First-principles data

Within mBEEF, tetragonal W5TaAl2 in No. 115 is found to have a formation energy from the elements of -0.1 eV per atom.

Tl3TaS4 in I-43m was studied in DFT (r2SCAN), where its formation energy from the elements equals -0.8 eV per atom.

Within DFT-PBEsol, hexagonal RbAcS2 in No. 194 is found to have a formation energy from the elements of -1.9 eV per atom.

Within DFT-PBEsol, orthorhombic TiPSe in No. 71 is found to have a formation energy from the elements of -1.1 eV per atom.

Within DFT (r2SCAN), tetragonal Sc3AgIn2 in No. 123 is found to have a formation energy from the elements of -0.5 eV per atom.

Within DFT (LDA), tetragonal Ta8Ge3C in No. 89 (remark: doubtful: it includes the strain energy of another functional's geometry) is found to have a formation energy from the elements of -0.2 eV per atom.

Within BLYP, rhombohedral ScZnAsO in No. 166 is found to have a formation energy from the elements of -1.8 eV per atom.

cubic TiIrCdAl in No. 216 was studied in DFT (r2SCAN), where its formation energy from the elements equals -0.5 eV per atom.

Within optB86b-vdW, hexagonal W3V2C5 in No. 187 is found to have a formation energy from the elements of -0.2 eV per atom.

trigonal SnSiGe2 in No. 156 was studied in PET-OMat-S (machine-learned potential), where its formation energy from the elements equals 0.1 eV per atom.

tetragonal PtPdSi4 in No. 123 was studied in hybrid DFT (HSE06), where its formation energy from the elements equals -0.4 eV per atom.

Within DFT (r2SCAN), In5GaAlAsSb6 in Cm is found to have a formation energy from the elements of -0.3 eV per atom.

Li4BaAs2 in R-3m was studied in DFT-PBEsol, where its formation energy from the elements equals -0.9 eV per atom.

hexagonal BaIn2P2 in No. 194 was studied in DFT-PBEsol, where its formation energy from the elements equals -0.6 eV per atom.

Zr2ReRh in P4/mmm was studied in hybrid DFT (HSE06), where its formation energy from the elements equals -0.8 eV per atom.

MgMnAu3Sn in R3m was studied in N12 (remark: not the ground state), where its formation energy from the elements equals 0.0 eV per atom.

Within hybrid DFT (HSE06), rhombohedral SrCaBiBr in No. 160 (remark: doubtful: it includes the strain energy of another functional's geometry) is found to have a formation energy from the elements of -1.5 eV per atom.

Within HSE06+D3(BJ), trigonal Zr2SSe2Te in No. 156 is found to have a formation energy from the elements of -1.5 eV per atom.

Within DFT-PBEsol, Ta3NbAs4 in C2 is found to have a formation energy from the elements of -0.6 eV per atom.

tetragonal AgGa3As2S2 in No. 115 was studied in hybrid DFT (HSE06), where its formation energy from the elements equals -0.5 eV per atom.

Within MACE-MPA-0 (machine-learned potential), monoclinic Zr2NiSn in No. 11 is found to have a formation energy from the elements of -0.4 eV per atom.

cubic BaSrGe in No. 216 was studied in DFT-PBEsol, where its formation energy from the elements equals -0.5 eV per atom.

Within SOGGA, Ir4Sb4TeSe3 in R3 is found to have a formation energy from the elements of -0.5 eV per atom.

triclinic CuC2N2S2 in No. 2 was studied in rVV10, where its formation energy from the elements equals 0.1 eV per atom.